At the r2SCAN meta-GGA level, orthorhombic Pr2IrB10 (Pbam) shows a density ρ of 6.92 g/cc, an energy relative to competing phases of -26 meV atom⁻¹ and a N(E_F) of 0.14 per eV per atom. According to r2SCAN meta-GGA, trigonal PbMg2Cl6 (P-31m) has a density ρ of 3.21 g/cc, an energy relative to competing phases of 52 meV atom⁻¹ and a cohesive energy per atom of 3.42 eV/atom. At the r2SCAN meta-GGA level, cubic Yb2S3 (Ia-3) shows a density ρ of 5.96 g/cc, an energy relative to competing phases of 72 meV atom⁻¹ and a cohesive energy per atom of 4.60 eV/atom. Measurements on Yb2S3 (rhombohedral, R-3c) find a density of 6.04 g/cm³ (theoretical density). At the r2SCAN meta-GGA level, Pb3Zr2TiO9 (P3m1) shows a density ρ of 7.92 g/cc, an energy relative to competing phases of 34 meV atom⁻¹ and a cohesive energy per atom of 5.96 eV/atom.